Calculated properties

We ran r2SCAN+rVV10 on Bi₂SrLiBr [P4/nmm, no. 129] and found that its mass per unit volume is 5.32 g cm⁻³, its cohesive energy (E_coh) is 2.73 eV per atom and its DOS at the Fermi level is 0.479 per eV per atom. We ran HSE06 with spin-orbit coupling on MoMgTe₂Cl₂ [P3m1, no. 156] and found that its calculated band gap Eg is 1.22 eV. We ran HSE06 on CsTaB₂O₆ [R3̄m, no. 166] and found that its static k value is 9.6. We ran r2SCAN on TlSCl7 [P3] and found that its calculated band gap Eg is 2.62 eV. We ran r2SCAN on PdCaSr [Pnma, no. 62] and found that its atomic volume is 29.8 Å³ per atom. We ran r2SCAN+rVV10 on IrAg₂I₆ [R3̄, no. 148] (remark: the magnetic order is undecided) and found that its net spin moment is 0.04 Bohr magnetons per atom. When GdGeSbO₆ [P312, no. 149] is calculated with r2SCAN, the formation energy from the elements is -2.33 eV per atom. When HfNa₂F₆ [P4₂/mnm, no. 136] is calculated with r2SCAN (remark: without LO-TO splitting), the highest phonon wavenumber at q = 0 (without LO–TO splitting) is 596 cm⁻¹. When Al₂ZnSiP₄ [P222₁, no. 17] is calculated with r2SCAN+rVV10, the formation energy from the elements is -0.55 eV per atom. We ran HSE06 on ilmenite-type TiSnO3 [R-3] and found that its calculated Eg^dir is 2.35 eV. We ran at 1064 nm, r2SCAN carried to HSE06's gap by Miller's rule on GaLiSi₂N₄ [Pmn2₁, no. 31] (wavelength: 1064) and found that its maximum phase-matched d_eff at 1064 nm is 0.00 pm/V, its d_eff²/n³ for phase-matched SHG at 1064 nm is 0.00 pm²/V², its d_powder(1064 nm) is 1.38 pm/V and its maximum SHG coefficient d for parallel pump and harmonic polarizations at 1064 nm is 2.31 pm/V. When NaBr3 [R-3m] is calculated with r2SCAN, the net spin moment is 0.00 Bohr magnetons per atom.